{"formula": "4H-silicon carbide", "sg": "P6_3mc, hexagonal", "case": "B–Mg complex (B_{Si}–Mg_{Si}), 4H polytype, charge -2, spin 1/2, on the quasi-cubic site of Si and the quasi-cubic site of Si, about C1 symmetry, nucleus: C with 1 B at 1.67 Å, 2 Si at 1.87 to 1.88 Å and 1 Mg at 2.20 Å, with the most spin", "xc": "DD-PBE0 on HSE06 geometries", "isotropic ¹³C hyperfine coupling a [MHz]": 50.2, "axial ¹³C hyperfine coupling b (A∥ = a + 2b) [MHz]": 52.1, "net spin on the atom (in its Voronoi cell) [electrons]": 0.550}